Computed values

We ran r2SCAN meta-GGA on SrSiN2 (P21/c, monoclinic) and found that its Sr RMS displacement per axis at 298 K is 0.090 Å, its Si RMS displacement per axis at 298 K is 0.070 Å and its N RMS displacement per axis at 298 K is 0.091 Å.
We ran r2SCAN+rVV10 on Ba3Sc2Bi4 (C2/m) (remark: may be too low, without LO-TO splitting) and found that its phonon cutoff frequency is 240 1/cm.
We ran r2SCAN meta-GGA on BaF (Fddd, orthorhombic) and found that its Ba RMS displacement per axis at 298 K is 0.134 Å and its F RMS displacement per axis at 298 K is 0.145 Å.
When SrNbO2N (Ima2, orthorhombic) is calculated with r2SCAN with spin–orbit coupling (remark: The undoped crystal's own electrons and holes change the coefficient by 10 μV/K or more up to 10¹⁹ per cm³ at 900 K, and the second set's often at heavier doping and lower temperature too. Those values hang on the gap, and on giving electrons and holes the same relaxation time. r2SCAN usually makes a gap too narrow. HSE06 gives these bands a gap of 1.37 eV), the intrinsic Seebeck coefficient at 600 K with DOS scattering is -549 uV/K and the intrinsic Seebeck coefficient at 900 K with DOS scattering is -359 uV/K.
When electrons in 1T-HfSe2 (P-3m1) is calculated with r2SCAN with spin–orbit coupling (remark: The undoped crystal's own electrons and holes change the coefficient by 10 μV/K or more up to 10¹⁸ per cm³ at 600 K and up to 10¹⁹ at 900 K, and the second set's often at heavier doping and lower temperature too. Those values hang on the gap, and on giving electrons and holes the same relaxation time. r2SCAN usually makes a gap too narrow. HSE06 gives these bands a gap of 0.96 eV), the (PF/τ)_max (300 K) is 26 ×10¹⁰ W/(m K² s), the (PF/τ)_max (600 K) is 72 ×10¹⁰ W/(m K² s) and the (PF/τ)_max (900 K) is 110 ×10¹⁰ W/(m K² s).
When Ba5Bi2O2 (P4/mmm, tetragonal) is calculated with r2SCAN and r2SCAN+rVV10, the electronic dielectric constant is 8.39, the ε_ion is 23.5, the refraction index is 2.90, the birefringence is 0.238, the below-gap reflectance is 0.237 and the electronic polarisability is 51.8 Å³ per formula unit.
We ran PBEsol with spin–orbit coupling on SrHgSn (P63mc, hexagonal) and found that its energy below which phonons contribute half of the electrical resistivity at 77 K is 7.3 meV.
We ran r2SCAN meta-GGA on cristobalite-type BPO4 (I-4) and found that its isochoric specific heat capacity (298 K) is 0.727 J g⁻¹ K⁻¹.